Cu4 O10 Se3 in #2 / r2SCAN meta-GGA / E(VB) − E(VB−1) in the spin channel of the valence-band maximum: 0.02 eV
Ca2Sn3 in P4/mbm / r2SCAN meta-GGA / mean net atomic charge of Ca from Bader analysis: 1.37 e / mean net atomic charge of Sn from Bader analysis: -0.92 e
KNpV2O8 in C2/m / r2SCAN meta-GGA / minimum V–O interatomic distance: 1.61 Å / minimum Np–O interatomic distance: 2.07 Å / minimum K–O interatomic distance: 2.83 Å
Co1 Rh2 Zn1 in #123 / r2SCAN meta-GGA / volume-normalised absorption cross-section of a small spherical particle in water over 400–700 nm: 13 μm²/μm³ / volume-normalised absorption cross-section of a small spherical particle in water over 700–1350 nm: 3.4 μm²/μm³
Nb2 Pt1 Te6 in #12 / r2SCAN+rVV10 / bulk elastic modulus: 33 GPa
Ni14 Si1 Ti1 in #123 / r2SCAN meta-GGA / average QTAIM atomic volume of Ti: 8.6 Å3 / average QTAIM atomic volume of Ni: 10.8 Å3 / average QTAIM atomic volume of Si: 11.1 Å3
P2 S3 Sb1 Sc6 in #12 / r2SCAN meta-GGA / density of states at the Fermi level with spin-orbit coupling: 0.37 per eV per atom
O6 Rb1 Se2 Y1 in #62 / r2SCAN meta-GGA / linear pressure coefficient of E$_g$: -85.2 meV/GPa / calculated change in band gap per unit volumetric strain: 1.95 eV / calculated direct-gap volume deformation potential a$_V$: 2.26 eV / bulk modulus B: 22.9 GPa